First-principles data

* ordered Mg<sub>0.5</sub>Zn<sub>0.5</sub>Br<sub>2</sub> (space group #14): Boltzmann equation in r²SCAN relative coherence contribution to the lattice thermal conductivity at 300 K (r2SCAN) 25 %, max-to-min anisotropy ratio of the phonon thermal conductivity at 300 K from r²SCAN BTE calculations 1.96, smallest principal value of the lattice thermal conductivity tensor at 300 K from the Boltzmann transport equation with r²SCAN 0.41 W m-1 K-1, mode-averaged phonon linewidth normalized by frequency at 300 K with the r2SCAN meta-GGA 5.4 %, lattice thermal conductivity (κ<sub>xx</sub> + κ<sub>yy</sub> + κ<sub>zz</sub>)/3 at 300 K (r2SCAN, BTE) 0.64 W m-1 K-1
* Ag2SiO3 (space group P21/c): Boltzmann equation in r²SCAN relative coherence contribution to the lattice thermal conductivity at 300 K (r2SCAN) 48 %, max-to-min anisotropy ratio of the phonon thermal conductivity at 300 K from r²SCAN BTE calculations 1.71, smallest principal value of the lattice thermal conductivity tensor at 300 K from the Boltzmann transport equation with r²SCAN 0.74 W m-1 K-1, mode-averaged phonon linewidth normalized by frequency at 300 K with the r2SCAN meta-GGA 5.2 %, lattice thermal conductivity (κ<sub>xx</sub> + κ<sub>yy</sub> + κ<sub>zz</sub>)/3 at 300 K (r2SCAN, BTE) 1.02 W m-1 K-1
* magnesium cadmium arsenide Mg<sub>2</sub>CdAs<sub>2</sub> (space group #142): Boltzmann equation in r²SCAN relative coherence contribution to the lattice thermal conductivity at 300 K (r2SCAN) 20 %, max-to-min anisotropy ratio of the phonon thermal conductivity at 300 K from r²SCAN BTE calculations 1.03, smallest principal value of the lattice thermal conductivity tensor at 300 K from the Boltzmann transport equation with r²SCAN 1.26 W m-1 K-1, mode-averaged phonon linewidth normalized by frequency at 300 K with the r2SCAN meta-GGA 3.2 %, lattice thermal conductivity (κ<sub>xx</sub> + κ<sub>yy</sub> + κ<sub>zz</sub>)/3 at 300 K (r2SCAN, BTE) 1.28 W m-1 K-1
* In6MoO12 (space group R-3): Boltzmann equation in r²SCAN relative coherence contribution to the lattice thermal conductivity at 300 K (r2SCAN) 8.00 %, max-to-min anisotropy ratio of the phonon thermal conductivity at 300 K from r²SCAN BTE calculations 1.08, smallest principal value of the lattice thermal conductivity tensor at 300 K from the Boltzmann transport equation with r²SCAN 6.72 W m-1 K-1, mode-averaged phonon linewidth normalized by frequency at 300 K with the r2SCAN meta-GGA 2.3 %, lattice thermal conductivity (κ<sub>xx</sub> + κ<sub>yy</sub> + κ<sub>zz</sub>)/3 at 300 K (r2SCAN, BTE) 7.09 W m-1 K-1